Calculated properties

At the VASP (PBEsol) level, GaAs containing 10^16.3 Zn atoms/cm³, grown at 850 °C and anion richness 0.3 (0 = anion-poor, 1 = anion-rich) shows a log10 of the hole concentration in cm⁻³ of 16.68, a compensating charge density (log10 of the value in cm⁻³) of 12.56, a log10 concentration at the solubility limit (at./cm³) of 20.49 and a supersaturation (μ − μ_sat) of -1.39 eV.
According to VASP (PBEsol), ZnTe containing 10^18.5 Na atoms/cm³, grown at 700 °C and anion richness 1 (0 = anion-poor, 1 = anion-rich) has a log10 of the hole concentration in cm⁻³ of 18.90 and an acceptor energy level of 0.0447 eV.
At the DFT code (r2SCAN) level, GaSe containing 10^18.5 Zn atoms/cm³, grown at 900 °C and anion richness 0.7 (0 = anion-poor, 1 = anion-rich) shows a log10 of the hole concentration in cm⁻³ of 17.67, a compensating charge density (log10 of the value in cm⁻³) of 15.45, a log10 concentration at the solubility limit (at./cm³) of 18.84 and a supersaturation (μ − μ_sat) of -0.133 eV.
According to VASP (PBEsol with hybrid band edges), a solid solution of 10 mol% GaP in GaAs, Be-doped at a level of 10^18.3 cm⁻³, after growth at 800 °C with anion share 0.4 has a log10 of the hole concentration in cm⁻³ of 18.29, a log10 concentration at the solubility limit (at./cm³) of 19.84 and a supersaturation (μ − μ_sat) of -0.641 eV.